Q: What does r2SCAN give for a missing O atom near the interface of Al2O3 on In0.5Ga0.5As(001) terminated by cations (3.3 Å into the amorphous Al2O3 from interface 2, the lower cation-terminated (001) face of In0.5Ga0.5As against Al2O3, at a site bonded to 3 Al) (remark: one site in one model; one charge is only metastable; the same calculation in HSE06 missed its lab check)?
A: The ε(+1/0) − E_VBM, In0.5Ga0.5As is 0.25 eV.